Simulation summary

r2SCAN meta-GGA gives a (0 1 0)-oriented monoclinic Al2 Ga1 In1 Sb4 surface [Cm] (thickness t = 8.8 Å) an electron affinity of 3.96 eV.
WC gives a (112̄0)-oriented rhombohedral Li2 Nb1 O6 Ta1 surface [R3̄] (thickness t = 7.8 Å) (remark: doubtful: the cell's symmetry or starting geometry may have kept it from a lower structure) an electron affinity of 4.28 eV.
HSE06@PBE gives a 2D sheet of monoclinic Pt1 S1 Se3 Sn1 [C2/m] (2-layer slab) an electron affinity of 4.83 eV.
HSE06 hybrid DFT predicts that a (0 1 0)-oriented monoclinic Al4 As1 P3 surface [Cm] (thickness t = 9.8 Å) has an electron affinity of 4.49 eV.